Calculated properties

Calculations on O-site Cl complexed with Zr-site Mg in m-O2Zr (charge -2, spin 1/2, on the O site with 3 Zr at a mean 2.09 Å, about C1 symmetry, nucleus: Zr with 7 O at 2.04 to 2.30 Å, 5.63 Å from the atom with the most spin) with HSE06 (remark: hardly checked against measurements for such a metal; much of the isotropic part may be the PAW potential's error; the isotropic part is numerically unsure by about 3 MHz; the orbital term is left out, and may be large; the isotropic part lacks core polarization) yield an isotropic ⁹¹Zr hyperfine coupling a of -6.29 MHz.